{"formula": "Cd2PbS5Sn2", "sg": "C2/m", "xc": "PET-MAD-S 1.6+D3(BJ) (machine-learned potential)", "remark": "doubtful: the cell and its end members may not have kept one structure", "energy of mixing from Pb3Cd2S5 and Sn3Cd2S5 in the C2/m structure [meV/atom]": 0.580}